Task: estimate the DFT (r2SCAN) result for Sr₂Rh₂Sb (C2/c, No. 15).
Answer: shear modulus 30.8 GPa, Young's modulus 80.4 GPa, Poisson ratio 0.31, density 6.88 g/cm³, hydrostatic bulk modulus 68.1 GPa and universal anisotropy index 0.31